DFT results

GaAl7N2As6 [Pm]
functional: DFT (r2SCAN)
mean bond length between the N site and its 4 nearest neighbours: 2.085 angstrom

LiLuNiPb [F-43m], (001)-plane biaxial strain: +0.5%
functional: MS-B86bl
cell volume per atom: 17.5 Å^3/atom

MgTcF6 [R-3], external pressure of 20 GPa
functional: PET-MAD-S 1.6 (machine-learned potential)
cell volume per atom: 9.6 Å^3/atom

C7H7FO4 [P-1]
functional: rVV10
polycrystalline shear modulus in the Voigt-Reuss-Hill approximation: 5.25 GPa
Hill-averaged Young's modulus: 13.67 GPa
polycrystalline Poisson's ratio ν (Hill average): 0.302